DFT results

Cu7Ge (space group Fm-3m), Zn at an interstitial site (Zn_i); r2SCAN meta-GGA; change in total magnetic moment of the cell on adding one Zn atom: 0.00 μ_B